Computed values

Crystal & Case & Functional & Remark & Stable charge state q at EF = EV (amorphous InGa3Zn2O8) [e] & Equilibrium defect charge in the n-type limit, EF = EC of amorphous InGa3Zn2O8 [e] \\
\hline
substitutional Ga on an Hf site near the amorphous HfO2/amorphous InGa3Zn2O8 interface & at a depth of 5.8 Å in amorphous HfO2 from interface 2, 7-fold coordinated by O & DFT (r2SCAN) & one site in one model; shallow levels aren't counted; includes a wider rearrangement of the stack & 1 & -1 \\